Simulation summary

With r2SCAN+rVV10, we obtain for monoclinic glycine silver nitrate (C2H5AgN2O5) in P21/c, monoclinic a shortest N–H bond length of 1.03 angstrom, a shortest C–H bond length of 1.09 angstrom, a shortest O–N bond length of 1.25 angstrom, a shortest C–O bond length of 1.26 angstrom and a shortest Ag–O bond length of 2.23 angstrom.
With r2SCAN+rVV10, we obtain for Nd2Sm2NICl4 in C2/m a shortest Nd–N bond length of 2.43 angstrom, a shortest Sm–N bond length of 2.51 angstrom, a shortest Sm–Cl bond length of 2.79 angstrom and a shortest Sm–I bond length of 3.21 angstrom.
Calculations on monoclinic PdV2Te6 in C2/m, monoclinic with r2SCAN+rVV10 yield a shortest V–Te bond length of 2.64 angstrom and a shortest Pd–Te bond length of 2.69 angstrom.
With DFT (r2SCAN), we obtain for rhombohedral Mg2Ir3Si in R-3m, rhombohedral a shortest Ir–Si bond length of 2.43 angstrom and a shortest Mg–Mg distance of 2.80 angstrom.
Calculations on BaPdPuS3 in P21/m with DFT (r2SCAN) yield a shortest Pd–S bond length of 2.41 angstrom, a shortest Pu–S bond length of 2.72 angstrom and a shortest Ba–S bond length of 3.12 angstrom.
With r2SCAN+rVV10, we obtain for rhombohedral SrMg3Br8 in R-3m, rhombohedral a shortest Mg–Br bond length of 2.69 angstrom and a shortest Sr–Br bond length of 2.96 angstrom.
Calculations on cubic HfZrMoPd in F-43m, cubic with DFT (r2SCAN) yield a shortest Hf–Pd bond length of 2.86 angstrom and a shortest Zr–Mo bond length of 2.86 angstrom.
Calculations on hexagonal La5Ge3C in P63/mcm, hexagonal with DFT (r2SCAN) yield a shortest La–C bond length of 2.65 angstrom and a shortest La–Ge bond length of 3.22 angstrom.